DFT results

Sr2CaAl7 (P-4m2) / MACE-MPA-0 (machine-learned potential) / volume: 24.5 Å³ per atom
rhombohedral B2AsBi (R3m), +2% uniaxial strain parallel to [11-20] / PET-MAD-S 1.6+D3(BJ) (machine-learned potential) / volume: 17.1 Å³ per atom